Calculated properties

crystal; system; method; remark; shortest Mo–X distance (X = any atom) [Å]
Mo_i in amorphous As2Se3; net charge +3, mean of per-cell minimum-energy sites; r2SCAN; "this method missed its lab check; a learned potential made the glass; the guest binds to a flaw of the glass in some cells"; 2.41
Mo_i in amorphous Hf2Si2O5N2; net charge +4, mean of per-cell minimum-energy sites; r2SCAN; "this method missed its lab check; a learned potential made the glass"; 1.90